{"formula": "Zr6RuAl2", "sg": "No. 189", "xc": "r²SCAN", "unscreened plasma frequency [eV]": 3.51, "square root of the mean-square Fermi velocity [×10⁵ m/s]": 2.97, "ρ·λ [×10⁻¹⁶ Ω m²]": 13.6, "minimum plasma frequency [eV]": 2.22, "max. plasma freq. [eV]": 5.21, "ρ0λ along the best axis [×10⁻¹⁶ Ω m²]": 7.25}
{"formula": "PtInSb", "sg": "No. 216", "xc": "r²SCAN", "unscreened plasma frequency [eV]": 5.12, "square root of the mean-square Fermi velocity [×10⁵ m/s]": 8.72, "ρ·λ [×10⁻¹⁶ Ω m²]": 16.8}
{"formula": "Ba2HfAs3", "sg": "No. 63", "xc": "r2SCAN+rVV10", "unscreened plasma frequency [eV]": 2.77, "square root of the mean-square Fermi velocity [×10⁵ m/s]": 7.26, "ρ·λ [×10⁻¹⁶ Ω m²]": 52.9, "minimum plasma frequency [eV]": 0.41, "max. plasma freq. [eV]": 4.75, "ρ0λ along the best axis [×10⁻¹⁶ Ω m²]": 18.7}
{"formula": "Y2MnCoSi2", "sg": "No. 115", "xc": "r²SCAN", "unscreened plasma frequency [eV]": 2.24, "square root of the mean-square Fermi velocity [×10⁵ m/s]": 2.58, "ρ·λ [×10⁻¹⁶ Ω m²]": 28.5, "minimum plasma frequency [eV]": 2.13, "max. plasma freq. [eV]": 2.29, "ρ0λ along the best axis [×10⁻¹⁶ Ω m²]": 27.9}
{"formula": "MgZn2-type ZrTc2", "xc": "r²SCAN", "unscreened plasma frequency [eV]": 3.84, "square root of the mean-square Fermi velocity [×10⁵ m/s]": 3.31, "ρ·λ [×10⁻¹⁶ Ω m²]": 11.5, "minimum plasma frequency [eV]": 3.69, "max. plasma freq. [eV]": 4.11, "ρ0λ along the best axis [×10⁻¹⁶ Ω m²]": 10.2}
{"formula": "SrPtAl", "sg": "No. 57", "xc": "r²SCAN", "unscreened plasma frequency [eV]": 3.62, "square root of the mean-square Fermi velocity [×10⁵ m/s]": 5.40, "ρ·λ [×10⁻¹⁶ Ω m²]": 22.6, "minimum plasma frequency [eV]": 1.69, "max. plasma freq. [eV]": 4.92, "ρ0λ along the best axis [×10⁻¹⁶ Ω m²]": 13.7}
{"formula": "Y4NiTe2Se", "sg": "No. 10", "xc": "r2SCAN+rVV10", "unscreened plasma frequency [eV]": 2.32, "square root of the mean-square Fermi velocity [×10⁵ m/s]": 3.31, "ρ·λ [×10⁻¹⁶ Ω m²]": 32.0, "minimum plasma frequency [eV]": 1.95, "max. plasma freq. [eV]": 2.55, "ρ0λ along the best axis [×10⁻¹⁶ Ω m²]": 27.5}
{"formula": "Sr2Mg6Au3", "sg": "No. 189", "xc": "r²SCAN", "unscreened plasma frequency [eV]": 4.54, "square root of the mean-square Fermi velocity [×10⁵ m/s]": 6.30, "ρ·λ [×10⁻¹⁶ Ω m²]": 15.9, "minimum plasma frequency [eV]": 4.04, "max. plasma freq. [eV]": 5.42, "ρ0λ along the best axis [×10⁻¹⁶ Ω m²]": 11.9}
{"formula": "LaSn4", "sg": "No. 74", "xc": "r²SCAN", "unscreened plasma frequency [eV]": 4.27, "square root of the mean-square Fermi velocity [×10⁵ m/s]": 6.73, "ρ·λ [×10⁻¹⁶ Ω m²]": 19.5, "minimum plasma frequency [eV]": 4.01, "max. plasma freq. [eV]": 4.57, "ρ0λ along the best axis [×10⁻¹⁶ Ω m²]": 17.8}
{"formula": "YPdIn2", "sg": "No. 63", "xc": "r²SCAN", "unscreened plasma frequency [eV]": 3.77, "square root of the mean-square Fermi velocity [×10⁵ m/s]": 5.48, "ρ·λ [×10⁻¹⁶ Ω m²]": 20.2, "minimum plasma frequency [eV]": 3.07, "max. plasma freq. [eV]": 4.37, "ρ0λ along the best axis [×10⁻¹⁶ Ω m²]": 15.3}
{"formula": "YFeRh4Ga2", "sg": "No. 123", "xc": "r²SCAN", "unscreened plasma frequency [eV]": 2.71, "square root of the mean-square Fermi velocity [×10⁵ m/s]": 3.22, "ρ·λ [×10⁻¹⁶ Ω m²]": 28.8, "minimum plasma frequency [eV]": 2.55, "max. plasma freq. [eV]": 3.02, "ρ0λ along the best axis [×10⁻¹⁶ Ω m²]": 18.9}
{"formula": "Cs3K2YF9", "sg": "No. 164", "xc": "r²SCAN", "unscreened plasma frequency [eV]": 0.38, "square root of the mean-square Fermi velocity [×10⁵ m/s]": 0.45, "ρ·λ [×10⁻¹⁶ Ω m²]": 200, "minimum plasma frequency [eV]": 0.10, "max. plasma freq. [eV]": 0.46, "ρ0λ along the best axis [×10⁻¹⁶ Ω m²]": 140}